Computed values

monoclinic Ca2PCl (C2/c, #15) by r2SCAN+rVV10 => hole effective mass at 4° from the c axis 0.56 m_e, m_h* along b 1.6 m_e, hole effective mass at 4° from the a* axis 2.3 m_e